Task: estimate the r2SCAN meta-GGA result for a tin-on-indium substitution in In1 O4 Pd2 in C2/c, no. 15 (substituted fraction x = 1/4).
Answer: substitutional energy -0.6 eV

Q: What does HSE06 hybrid DFT give for Al7 Ti3 (110) in C2/m, no. 12 (15.0 Å thin film)?
A: The density of electronic states g(E) within roughly 0.2 eV on either side of the Fermi level is 0.336 states/eV per atom.

Q: What does TASK give for a 2D sheet of Br7 Nb3 S1 in P3m1, no. 156 (2-layer stack) (remark: doubtful)?
A: The E_vac − E_CBM is 5.9 eV.

Task: estimate the SevenNet-0 (machine-learned potential) result for C1 S1 Y2 (11-20) in P63/mmc, no. 194 (9.2 Å thin film).
Answer: surface energy 1.4 J/m²

Task: estimate the DFT (PBEsol) result for a (0001) film of Ba2NiF6 (about 9 Å thick (on the ordered crystal's own axes), with Sr for the outermost Ba).
Answer: maximum local spin moment 1.661 Bohr magnetons

Q: What does r2SCAN meta-GGA give for Ir1 P1 Sb1 (001) in P21/c, no. 14 (11.5 Å thin film)?
A: The WF is 4.8 eV.

Task: estimate the DFT (PBEsol) result for Ge2 O10 Sb3 in C2/m, no. 12.
Answer: calculated E_g 0.0 eV

Q: What does DFT (PBEsol) give for Hf4ZnInC2 in P-6m2?
A: The lowest optical-branch frequency at the BZ center (negative for an imaginary mode) is 40.82 cm^-1.

Q: What does r2SCAN meta-GGA give for Mo2 Nb4 W3 (10-10) in P-3m1, no. 164 (15.6 Å thin film)?
A: The surface energy is 3.2 J/m².

Q: What does DFT-LDA give for Co1 Hf1 Ru1 Zr1 (110) in F-43m, no. 216 (9.0 Å thin film) (remark: doubtful: it includes the strain energy of another functional's geometry)?
A: The surface energy is 2.3 J/m².

Task: estimate the r2SCAN meta-GGA result for a selenium-on-arsenic substitution (site 2 of 5) in Al5 As5 In1 Sb1 in Pm, no. 6 (substituted fraction x = 1/20).
Answer: lattice parameter along the a axis 5.788 angstrom, b 4.122 angstrom, c-axis lattice parameter 12.44 angstrom, mean dopant-site bond length (CN = 4) 2.644 angstrom and change in average atomic volume 0.083 %

Task: estimate the DFT-LDA result for the (100) surface of NbNiSi in P4/nmm (5.3 Å film).
Answer: WF 4.6 eV

Q: What does r2SCAN+rVV10 give for W substituting for Ta in TaNi6Zn in P4/mmm (1 in 4) (remark: doubtful: it includes the strain energy of another functional's geometry)?
A: The substitutional energy is 1.0 eV.

Q: What does GAM give for Cu1 Ga1 Mg4 in C2/c, no. 15?
A: The density of electronic states g(E) within roughly 0.4 eV on either side of the Fermi level is 0.373 states/eV per atom.

Q: What does DFT (PBEsol) give for Cu4 Ni4 Rh1 in I4/mmm, no. 139?
A: The formation energy per atom is 0.1 eV atom⁻¹.

Q: What does HISS give for Si10 V1 W4 (001) in Fmmm, no. 69 (11.3 Å thin film)?
A: The density of electronic states g(E) within roughly 0.2 eV on either side of the Fermi level is 0.310 states/eV per atom.